Calculated properties

formula & system & functional & remark & H-O distance of the bond formed in the reaction, in the product geometry [Å] & Mo-O distance of the bond formed in the reaction, in the product geometry [Å] \\
\hline
amorphous SiO2 with 4.1×10¹⁴ OH/cm² & reaction O-H* + MoOF4 → O-MoF4(OH)*, in-plane cell area 1.45 nm² & r2SCAN+rVV10 & one patch of a glass that a learned potential made; the slab has a lower form & 1.04 & 1.91 \\